* breaking of the Mo-O bond in a cluster model of MoO₃, MoO₂(OH)-OMoO₂OH, on reaction with H₂SO₄ in the aqueous phase, 3 additional explicit water molecules, 1 M preassociated etchant, incoming ligand binds to the metal first: PBE0-D3(BJ)/SMD//B3LYP-D4 (remark: this method missed its lab check; includes the metal's uptake of water; the metal may hold too few waters; forms with a further bridge, which can be much lower, were left out) complexation free energy at 25 °C (reactant complex minus separated reactants) 0.4 kJ/mol, ΔG of TS1 for Mo-O bond formation at 25 °C with respect to the separate reactants 28.6 kJ/mol, G_rel of the intermediate after coordination of a new non-water ligand to the metal and before bond cleavage (25 °C, reference: separated reactants) -2.8 kJ/mol, Gibbs free energy change from the separated reactants to the product complex at 25 °C 28.3 kJ/mol
* aqueous cleavage of the Ge-O bond of Ge(OH)3-OSiH3 (a cluster model of SiGe's oxide) by H2O2 (keeping its O-O bond), 1 M etchant, 3 more waters treated explicitly, associative channel: LC-ωPBE-D3(BJ)/SMD//B3LYP-D4 (remark: this method missed its lab check) complexation free energy at 25 °C (reactant complex minus separated reactants) 24.9 kJ/mol, ΔG at 25 °C from the separated reactants to the first transition state (Ge–O bond formation with hydrogen transfer) 54.9 kJ/mol, ΔG(INT) vs. separated reactants (adduct, 25 °C) 53.1 kJ/mol, Gibbs free energy ΔG at 25 °C of the second transition state, in which the Ge–O bond breaks and H is transferred, referenced to infinitely separated reactants 76.1 kJ/mol, Gibbs free energy change from the separated reactants to the product complex at 25 °C 45.2 kJ/mol
* splitting of Si(OSiH₃)(OH)₂–CH₃ (a cluster mimicking low-k organosilica) at the Si–C bond by HF under aqueous conditions, 1 M etchant, 3 more waters treated explicitly, associative channel: DLPNO-CCSD(T)/CBS//B3LYP-D4 plus ωB97M-V/SMD solvation (remark: this method missed its lab check) complexation free energy at 25 °C (reactant complex minus separated reactants) 22.3 kJ/mol, Gibbs free energy of the first transition state (Si-F bond formation and 4 H transfers) relative to the separated reactants at 25 °C 126.1 kJ/mol, ΔG(INT) vs. separated reactants (adduct, 25 °C) 47.6 kJ/mol, ΔG‡ of TS2 for Si–C cleavage with 3 H transfers at 25 °C, measured from the separated reactants 172.4 kJ/mol, Gibbs free energy change from the separated reactants to the product complex at 25 °C -98.4 kJ/mol
* breaking of the W-O bond in a cluster model of WO₃, WO₂(OH)-OWO₂OH, on reaction with H₃PO₄ in the aqueous phase, 1 M etchant, 3 more waters treated explicitly, bond from the metal to the incoming group forms first: LC-ωPBE-D3(BJ)/SMD//B3LYP-D4 (remark: this method missed its lab check; includes the metal's uptake of water; the metal may hold too few waters; forms with a further bridge, which can be much lower, were left out) complexation free energy at 25 °C (reactant complex minus separated reactants) -32.6 kJ/mol, ΔG of TS1 for W-O bond formation at 25 °C with respect to the separate reactants -26.5 kJ/mol, ΔG of the first intermediate (bond unbroken, new non-aqua ligand on the metal) vs. separated reactants at 25 °C -36.5 kJ/mol, G(TS2) − ΣG(isolated reactants) for the W–O bond-forming step at 25 °C -16.6 kJ/mol, Gibbs free energy of the second intermediate (bond intact, new non-water ligand on the metal) relative to the separated reactants at 25 °C -20.6 kJ/mol, Gibbs free energy change from the separated reactants to the product complex at 25 °C -0.8 kJ/mol